Calculated properties

an α-In2Se3-type monolayer of AlGaSe3 (Se-Al-Se-Ga-Se from the bottom) (the polar form is the one with its fourfold metal below, uniform polarization reversal at fixed lattice) was studied in HSE06 on r²SCAN+rVV10 geometries (remark: not checked against measurements; not at this method's own saddle), where its ferroelectric switching barrier from the polar form equals -4.33 meV per 5-atom cell.
*CH$_3$OH → *CH$_2$OH + *H on CO*-precovered Ru(0001), 5.9 CO* nm⁻² (slab cell with a surface area of 1.02 nm²) was studied in r²SCAN+rVV10//rev-vdW-DF2 (remark: the same calculation in rev-vdW-DF2 missed its lab check on clean surfaces' barriers; any barrier to entering the layer is left out), where its TS energy vs. gas-phase reactant equals -0.43 eV.
Iridium at the lead position (Ir$_{Pb}$) in galena (lead(II) sulfide) (Fm$\bar{3}$m, No. 225) was studied in HSE06, where its nearest-neighbour distance d$_{NN}$ of Ir (neighbour: S), charge +1 equals 2.41 Å and its magnitude of the Ir displacement from its lattice site for defect charge +1 equals 0.01 Å.
Within r2SCAN, a complex of magnesium at the hafnium position and interstitial hydrogen (Mg$_{Hf}$–H$_{i}$) in monoclinic hafnia (overall spin moment 0 μB when the defect charge is +1, 1 μB when it is 0) (remark: one charge is never the lowest (negative U); the host also self-traps holes; such energies were too low in their lab check) is found to have a vertical photoionization energy for hole emission from charge state +1 of 4.34 eV.
An O atom (bonded to 1 In, 1 Ga and 2 Zn at 1.94 to 2.27 Å) in amorphous multicomponent oxide with In, Ga and Zn cations in a mole ratio of 1:3:6 (defect-free, melt-quenched sample 5) was studied in LAK on r²SCAN geometries (remark: such values missed their lab check; a learned potential made the glass), where its ¹⁷O quadrupole coupling constant (C_Q) equals -2.39 MHz.
Within HSE06 on r²SCAN geometries, an O atom (bonded to 2 In and 2 Zn; 3.47 Å from the defect) at interstitial H (charge -1; as H on metal; nearest metals In at 1.8 Å, In at 1.9 Å, Zn at 3.0 Å, In at 3.2 Å and Ga at 3.2 Å) in amorphous In-Ga-Zn oxide (In:Ga:Zn = 3:2:1) (remark: such values missed their lab check; a learned potential made the glass; usually not the lowest form at this charge; includes a lasting rearrangement of the glass) is found to have a ¹⁷O quadrupole coupling constant (C_Q) of -3.23 MHz.
the short-circuited Ir/o-Hf$_{0.5}$Zr$_{0.5}$O$_2$/Ir heterostructure (polar Pca2_1 phase, all layers (111)-oriented) (6 cation planes thick, ordered alloy, fcc Ir strained to fit the film, abrupt single-domain model, polarization counted from cubic fluorite, with 1/2 O added and 1/2 H added for each outermost cation at its top interface, at the bottom electrode) was studied in PBEsol on r²SCAN+rVV10 geometries (remark: the same calculation in r2SCAN+rVV10 missed its lab check; includes any change in the interface's bonding), where its change in the interfacial barrier E$_C$ − E$_F$ on ferroelectric switching (P away from minus toward the electrode) equals -0.09 eV.
Ge on Al's site next to a vacancy of Al in wurtzite AlN (P63mc) (charge +1, spin 3/2, about Cs symmetry, nucleus: N with 3 Al at 1.88 to 1.89 Å, with the most spin, mean of 2 alike) was studied in HSE06, where its ¹⁴N principal hyperfine coupling constant (smallest in magnitude) equals -2.84 MHz, its nitrogen-14 hyperfine interaction tensor eigenvalue with the middle absolute value equals -2.86 MHz, its largest-magnitude principal component of the nitrogen-14 hyperfine interaction equals 34.3 MHz and its part of the ¹⁴N hyperfine constant a$_{iso}$ due to core-electron spin polarization equals -12.3 MHz.
Si$_2$H$_6$* → SiH$_3$SiH$_2$* + H* over Si-terminated Mo$_3$Si(110) in the presence of 3.7 N(CH$_3$)$_2$ per nm² (slab cell with a surface area of 1.35 nm²) was studied in RPBE//rev-vdW-DF2 (remark: the layer rearranges into a higher form than its reference, and a lower one may exist; an adsorbate has partly split; the saddle has no imaginary mode on a rigid slab; the search may have missed a lower arrangement of the layer), where its reverse reaction barrier with respect to separately adsorbed products equals 0.42 eV.
the reaction Mo(CH2CHCH2)Cp(CO)2* → Mo(CH2CHCH2)(CO)2* + (Cp)* on Mo(110) precovered with 1.1 (Cp) per nm² (slab cell with a surface area of 1.75 nm²) was studied in harmonic transition-state theory on r²SCAN+rVV10//rev-vdW-DF2 (remark: the same calculation in rev-vdW-DF2 missed its lab check on clean surfaces' barriers; it may split as it lands; the saddle has no imaginary mode on a rigid slab; a lower path may have been missed; DFT didn't follow the whole path; may be too fast, as any rise to the separated fragments isn't counted), where its log10 k$_{fwd}$ (s⁻¹) at 200 °C equals -8.0, its log10 k$_{fwd}$ (s⁻¹) at 300 °C equals -4.4 and its log10 k$_{fwd}$ (s⁻¹) at 400 °C equals -1.8.
the third intermediate in the aqueous cleavage of the Si-N bond of Si(NH2)2F-N(SiH3)2 (a cluster model of silicon nitride) by HO2⁻ (keeping its O-O bond) (3 further explicit waters, etchant at 1 mol/L, associative path; at this point: adduct) was studied in B3LYP-D4/C-PCM, where its silicon–nitrogen separation along the bond to the leaving group equals 1.842 Å.
Germanium at the carbon position (Ge$_{C}$) in β-silicon carbide (neutral charge state) was studied in PBEsol (partly with r²SCAN force constants) + T-matrix (remark: not checked against measurements), where its lowest resonance frequency in phonon scattering from the phase shifts, including broad resonances equals 4.9 THz.
Within DD-r²SCAN, a complex of aluminum at the zirconium position and chlorine at the oxygen position (Al$_{Zr}$–Cl$_{O}$) in m-zirconium dioxide (lowest-energy structure taken separately for each charge) (remark: not checked against measurements) is found to have an Ω$_{rel}$ for q = -1 with E$_F$ at the valence-band maximum of 8.6 Å³ and a relaxation volume (charge state -1, electron reservoir at the CBM) of 8.3 Å³.
The etch step (*N)2(*NH)Si(CF3) + HF(g) → (*N)2(*NH)SiF + CHF3(g) (HF replacing CF3) on β-Si$_3$N$_4$(0001) slab capped with 6.0 NH$_2$/nm² and 6.0 NH/nm² (A$_{cell}$ = 1.50 nm²) was studied in rev-vdW-DF2//r²SCAN+rVV10 (remark: not checked against measurements), where its reactant adsorption energy (negative if bound) equals -0.68 eV, its E$_{rxn}$ (non-interacting products minus non-interacting reactants) equals -1.65 eV, its energy of the adsorbed products relative to the separated reactants equals -1.93 eV and its desorption energy E$_{des}$ of the volatile product equals 0.28 eV.
A complex of calcium at the aluminum position and zirconium at the aluminum position (Ca$_{Al}$–Zr$_{Al}$) in alpha-aluminum oxide (R$\bar{3}$c, No. 167) (charge -1, spin 1/2, about C3 symmetry, nucleus: Al with 6 O at 1.81 to 2.00 Å, 2.89 Å from the atom with the most spin, mean of 3 alike) was studied in DD-PBE0 on HSE06 geometries (remark: the isotropic part lacks core polarization), where its ²⁷Al Fermi contact coupling A$_{iso}$ equals 5.62 MHz and its axial part b of the aluminum-27 hyperfine interaction (A∥ = A$_{iso}$ + 2b) equals 0.52 MHz.
An ordered monolayer of the alcohol C8H18O (R-OH → RO* + ½ H2, R = octyl) on bare Ni(111) (5.5 molecules per nm², 2 per cell) was studied in optB88-vdW on rev-vdW-DF2 geometries (remark: this kind of calculation missed its lab check; such changes were mostly too negative; noisy by about 0.05 eV), where its work-function modification Δϕ due to the coating equals -2.17 eV.
thermal atomic layer deposition of rhodium from [Rh(C$_2$H$_4$)$_2$(acac)] and CH$_3$OH on the Rh(211) surface (doses: 10 Pa for 2 s then 100 Pa for 10 s, with 5 s purges, acac: acetylacetonate) was studied in a mean-field microkinetic model on RPBE//rev-vdW-DF2 (worse than guessing on published processes) (remark: this model missed its lab check; every site acts as a step edge in the model; the model has no sink for the precursor's carbon, so any that stays limits growth; saturation is unsure, as dense layers rebuild the surface; no growth of Rh, with solid C favoured; that may be false, as this functional puts deposition too far uphill), where its net growth per cycle (GPC) of Rh at 100 °C equals 0.0068 atoms/nm² and its net growth per cycle (GPC) of Rh at 200 °C equals 0.013 atoms/nm².
Zirconium at the scandium position (Zr$_{Sc}$) in cubic scandia (Ia$\bar{3}$, No. 206) (charge +1, on the Sc site with 6 O at 2.08 to 2.16 Å, atom: Sc with 6 O at 2.08 to 2.16 Å, 3.3 Å from the defect) was studied in r²SCAN ΔSCF (remark: such values missed their lab check, which had only other elements), where its Sc 2p BE shift referenced to the same crystallographic site in the pristine host equals 0.30 eV, its Sc 2p XPS chemical shift vs. the mean of all scandium sites in the defect-free crystal equals 0.38 eV, its Sc 2p initial-state CLS vs. the equivalent site in defect-free bulk equals 0.30 eV and its screening contribution to the Sc 2p binding-energy shift with respect to the corresponding site in the pristine crystal equals 0.00 eV.
The ligand transfer F* + Ga(CH3)3 → CH3* + GaF(CH3)2, which hands CH3 to a top Hf atom (originally bonded to 6 F) on glassy HfF$_4$ (1.39 nm² slab cell) was studied in rev-vdW-DF2//r²SCAN+rVV10 (remark: not checked against measurements; one site of one small amorphous model), where its adsorption energy before reaction (negative if bound) equals -0.69 eV, its energy of the separated products relative to the separated reactants equals 0.89 eV, its reaction energy before product desorption, relative to the separated reactants equals -0.70 eV and its ΔE$_{des}$ of the gaseous product equals 1.59 eV.
gaseous In2(mmp)2(Me)4 in the saturated vapor over solid In2(mmp)2(Me)4 (crystal of discrete molecules packed in P21/c, 2 f.u. in the primitive cell) was studied in PBE0-D4//rev-vdW-DF2 (remark: the same calculation in rev-vdW-DF2 missed its lab check on differences between like compounds; melting and decomposition are ignored; this method overstates metal-organics' vapor pressures, on average over tenfold), where its gas-phase mole fraction at the 1 Torr saturation temperature equals 1.
Within r²SCAN+rVV10, monoclinic (P21/c) Hf0.5Zr0.5O2 with Al on 6.25% of the cation sites and F on 3.12% of the anion sites (stress-free, one quasi-random Hf15Zr15Al2O62F2 cell) (remark: not checked against measurements) is found to have a shortest lattice parameter of the pseudocubic cell of 5.106 Å, a length of the middle pseudocubic axis of 5.151 Å and a longest pseudocubic lattice constant of 5.312 Å.
a single W adatom on Nb(110) was studied in transition-state theory on r²SCAN+rVV10 (remark: this method missed its lab check on barriers), where its hop frequency per pathway in the easiest direction at 25 °C equals 540 s⁻¹, its hop frequency per pathway in the easiest direction at 100 °C equals 42000 s⁻¹, its hop frequency per pathway in the easiest direction at 250 °C equals 6.2e+06 s⁻¹ and its hop frequency per pathway in the easiest direction at 400 °C equals 9.8e+07 s⁻¹.
the reaction of H$_3$O⁺(aq) with the ZrO$_2$ model cluster Zr(OH)$_3$-OZr(OH)$_3$ that hydrolyzes the Zr–O bond (hydrolysis reaction, 2 additional explicit waters, etchant concentration 1 mol/L) was studied in LC-ωPBE-D3(BJ)/SMD//B3LYP-D4 (remark: this method missed its lab check; the metal has fewer neighbors than in many solids, so may react far more easily than its film; the metal may hold too few waters; ωB97M-V's barriers on metals are below measured ones; forms with a further bridge, which can be much lower, were left out), where its effective activation Gibbs energy at 25 °C (maximum rise above the lowest preceding minimum, reactants included) equals 46.4 kJ/mol and its base-10 logarithm of the per-bond Eyring rate in s⁻¹ at 25 °C and an etchant concentration of 1 mol L⁻¹ equals 4.7.
substitutional hafnium on an tungsten site in a-W$_{64}$B$_{20}$N$_{16}$ (site-averaged) was studied in PBEsol on r²SCAN geometries (remark: not checked against measurements; a learned potential made the glass; some hops end in hardly any well; only 2 sites gave a value; sites were chosen for an easy hop of the host's atom), where its vacancy exchange barrier with a neighboring W vacancy equals 0.72 eV.